Simulation summary

r2SCAN run on TaVO₅ (P4/n) finished: calculated minimum direct band gap = 2.41 eV
r2SCAN run on Bi2CuO4 (P4/ncc) finished: modulus of rigidity (G) = 28 GPa, Young's modulus E = 73 GPa
r2SCAN run on KIn₃C₂ (Immm) finished: density = 4.81 g/cm^3, energy above the convex hull of competing phases = 40 meV/atom, atomisation energy per atom = 4.02 eV per atom, electronic DOS g(E_F) = 0.26 per eV per atom
r2SCAN+rVV10 run on (112)-oriented La₃₂NTe₂₃ surface (I4̄) (remark: perhaps lowered by a distortion) finished: surface energy σ = 0.9 J/m²